Calculated properties

the aqueous cleavage of the Zn-O bond of Zn(OH)(H2O)2-OSn(OH)3 (a cluster model of an oxide of In, Ga, Zn or Sn, such as IGZO or ITO) by acid hydrolysis with H3O⁺, 3 further explicit waters, etchant at 1 mol/L, hydrolysis; ωB97M-V/SMD//B3LYP-D4 (remark: this method missed its lab check; a structure keeps a stray imaginary mode; includes the metal's uptake of water; the metal may hold too few waters; forms with a further bridge, which can be much lower, were left out); ΔG_RC relative to isolated reactants (T = 25 °C): -130.0 kJ mol⁻¹